Sr3Ga4Ge4 (space group C2/m) / DFT-r2SCAN / G 31.5 GPa / Young's modulus 78.6 GPa / ν 0.25 / mass per unit volume 5.31 g/cc / bulk modulus B 51.2 GPa / universal anisotropy index A^U 0.48
In₂Pt₅S₆ (space group P2₁/c, #14) / DFT-r2SCAN / G 22.3 GPa / Young's modulus 60.4 GPa / ν 0.36 / mass per unit volume 8.64 g/cc / bulk modulus B 68.4 GPa / universal anisotropy index A^U 1.9
Cd₃MgO₄ (space group Cmmm, #65) / DFT-r2SCAN / G 61.6 GPa / Young's modulus 163 GPa / ν 0.32 / mass per unit volume 7.24 g/cc / bulk modulus B 151 GPa / universal anisotropy index A^U 0.03
EuRuB4 (space group Pbam) / DFT-r2SCAN / G 179 GPa / Young's modulus 416 GPa / ν 0.16 / mass per unit volume 7.85 g/cc / bulk modulus B 206 GPa / universal anisotropy index A^U 0.04
Nb₂S₄Se₂Ti (space group R3m, #160) / r2SCAN+rVV10 / G 24.6 GPa / Young's modulus 62.9 GPa / ν 0.28 / mass per unit volume 4.65 g/cc / bulk modulus B 36.1 GPa / universal anisotropy index A^U 6.7
Al₂BaSi₂ (space group I4/mmm, #139) / DFT-r2SCAN / G 24.6 GPa / Young's modulus 63.2 GPa / ν 0.29 / mass per unit volume 3.57 g/cc / bulk modulus B 44.7 GPa / universal anisotropy index A^U 1.8
Pd2Pt4In2B (space group I4/mmm) / DFT-r2SCAN / G 30.1 GPa / Young's modulus 85.8 GPa / ν 0.43 / mass per unit volume 14.8 g/cc / bulk modulus B 196 GPa / universal anisotropy index A^U 3.4
Au₂LaO₄ (space group C2/c, #15) / DFT-r2SCAN / G 40.8 GPa / Young's modulus 112 GPa / ν 0.37 / mass per unit volume 10 g/cc / bulk modulus B 140 GPa / universal anisotropy index A^U 0.79
AgCrS₄Ti (space group P2/m, #10) / DFT-r2SCAN / G 20.3 GPa / Young's modulus 54.7 GPa / ν 0.35 / mass per unit volume 4.21 g/cc / bulk modulus B 57.6 GPa / universal anisotropy index A^U 6.4
Au₃MnPd₄ (space group I4/mmm, #139) / DFT-r2SCAN / G 45.2 GPa / Young's modulus 124 GPa / ν 0.37 / mass per unit volume 14 g/cc / bulk modulus B 162 GPa / universal anisotropy index A^U 1.6
MnNbNi₉V (space group R3m, #160) / DFT-r2SCAN / G 93.8 GPa / Young's modulus 246 GPa / ν 0.31 / mass per unit volume 8.84 g/cc / bulk modulus B 218 GPa / universal anisotropy index A^U 0.28
CoPt5Cu4 (space group P4/mmm) / DFT-r2SCAN / G 73.8 GPa / Young's modulus 199 GPa / ν 0.35 / mass per unit volume 15.9 g/cc / bulk modulus B 213 GPa / universal anisotropy index A^U 0.89
FeO₆SbZn₂ (space group R3, #146) / r2SCAN+U / G 83.8 GPa / Young's modulus 220 GPa / ν 0.32 / mass per unit volume 6.31 g/cc / bulk modulus B 197 GPa / universal anisotropy index A^U 0.09
PdSe6Br2 (space group P-1) / r2SCAN+rVV10 / G 10.3 GPa / Young's modulus 26.5 GPa / ν 0.29 / mass per unit volume 5.11 g/cc / bulk modulus B 17.8 GPa / universal anisotropy index A^U 5.9
CoGeMn₂ (space group Imm2, #44) / DFT-r2SCAN / G 43.3 GPa / Young's modulus 115 GPa / ν 0.33 / mass per unit volume 7.65 g/cc / bulk modulus B 114 GPa / universal anisotropy index A^U 8.2
C₈H₈EuNO₉ (space group P-1, #2) / r2SCAN+rVV10 / G 12.4 GPa / Young's modulus 32.7 GPa / ν 0.31 / mass per unit volume 2.61 g/cc / bulk modulus B 24.0 GPa / universal anisotropy index A^U 5.7
CoCuSc₂ (space group P4/mmm, #123) / DFT-r2SCAN / G 51.2 GPa / Young's modulus 130 GPa / ν 0.27 / mass per unit volume 5.39 g/cc / bulk modulus B 94.0 GPa / universal anisotropy index A^U 0.04
Be₃Fe₄O₁₂SeSi₃ (space group P2, #3) / r2SCAN+U / G 46.6 GPa / Young's modulus 125 GPa / ν 0.34 / mass per unit volume 3.56 g/cc / bulk modulus B 127 GPa / universal anisotropy index A^U 0.18
NbPdZr₂ (space group P4/mmm, #123) / DFT-r2SCAN / G 42.4 GPa / Young's modulus 115 GPa / ν 0.36 / mass per unit volume 8.20 g/cc / bulk modulus B 136 GPa / universal anisotropy index A^U 0.82
GaO₃Sc (space group C2/c, #15) / DFT-r2SCAN / G 69.9 GPa / Young's modulus 184 GPa / ν 0.32 / mass per unit volume 4.60 g/cc / bulk modulus B 166 GPa / universal anisotropy index A^U 0.31
LaSn₆Sr (space group P4/mmm, #123) / DFT-r2SCAN / G 27.8 GPa / Young's modulus 70.9 GPa / ν 0.27 / mass per unit volume 6.96 g/cc / bulk modulus B 52.2 GPa / universal anisotropy index A^U 0.26
SnTe2 (space group Pbca) / r2SCAN+rVV10 / G 1.8 GPa / Young's modulus 5.4 GPa / ν 0.47 / mass per unit volume 5.78 g/cc / bulk modulus B 31.7 GPa / universal anisotropy index A^U 1.9
FeGa₃Sc₈ (space group P6₃mc, #186) / DFT-r2SCAN / G 40.7 GPa / Young's modulus 102 GPa / ν 0.26 / mass per unit volume 4.28 g/cc / bulk modulus B 69.2 GPa / universal anisotropy index A^U 0.22
BaCoS₂ (space group P-1, #2) / DFT-r2SCAN / G 24.4 GPa / Young's modulus 63.6 GPa / ν 0.30 / mass per unit volume 4.68 g/cc / bulk modulus B 53.3 GPa / universal anisotropy index A^U 2.4
LiSi₃Sr₂ (space group Fddd, #70) / DFT-r2SCAN / G 38.0 GPa / Young's modulus 90.1 GPa / ν 0.19 / mass per unit volume 3.07 g/cc / bulk modulus B 46.7 GPa / universal anisotropy index A^U 0.23
EuFMoO₄ (space group P2₁/c, #14) / DFT-r2SCAN / G 35.0 GPa / Young's modulus 91.6 GPa / ν 0.31 / mass per unit volume 5.38 g/cc / bulk modulus B 79.1 GPa / universal anisotropy index A^U 0.18
BaRu₃Sn₆ (space group Cmcm, #63) / DFT-r2SCAN / G 35.8 GPa / Young's modulus 92.2 GPa / ν 0.29 / mass per unit volume 8.00 g/cc / bulk modulus B 72.6 GPa / universal anisotropy index A^U 1.3
Ti2PtAgAl2 (space group P-6m2) / DFT-r2SCAN / G 63.9 GPa / Young's modulus 167 GPa / ν 0.31 / mass per unit volume 7.85 g/cc / bulk modulus B 141 GPa / universal anisotropy index A^U 0.45
Hf4AuIn (space group P4/mmm) / DFT-r2SCAN / G 59.0 GPa / Young's modulus 152 GPa / ν 0.28 / mass per unit volume 13.4 g/cc / bulk modulus B 117 GPa / universal anisotropy index A^U 0.97
Ag₄Al₂La₃ (space group C2/m, #12) / DFT-r2SCAN / G 18.6 GPa / Young's modulus 50.6 GPa / ν 0.36 / mass per unit volume 6.80 g/cc / bulk modulus B 58.4 GPa / universal anisotropy index A^U 1.3
Mg₂NiSn (space group P6₃/mmc, #194) / DFT-r2SCAN / G 42.9 GPa / Young's modulus 108 GPa / ν 0.26 / mass per unit volume 5.17 g/cc / bulk modulus B 74.2 GPa / universal anisotropy index A^U 0.34
BCo₄Tb (space group P6/mmm, #191) / DFT-r2SCAN / G 77.4 GPa / Young's modulus 201 GPa / ν 0.30 / mass per unit volume 9.13 g/cc / bulk modulus B 167 GPa / universal anisotropy index A^U 0.07